First-principles data

When the point defect Al_Ge in rutile GeO₂ (charge 0, spin 1/2, about Cs symmetry, nucleus: Ge with 6 O at 1.83 to 1.98 Å, 1.98 Å from the atom with the most spin) is calculated with r2SCAN on HSE06 geometries, the ⁷³Ge NQCC (eQV_zz/h) is 18.3 MHz and the atomic spin population (Voronoi partitioning) is -0.007 electrons. When the point defect Ge_N in β-Si₃N₄ (P6₃/m) (charge 0, spin 1/2, on the N site with 3 Si at a mean 1.73 Å, about C3h symmetry, nucleus: Ge with 3 Si at 2.14 Å, part of the defect and with the most spin) is calculated with PBEsol on HSE06 geometries (remark: this charge is never the stable one), the ⁷³Ge NQCC (eQV_zz/h) is -109 MHz and the atomic spin population (Voronoi partitioning) is 0.487 electrons.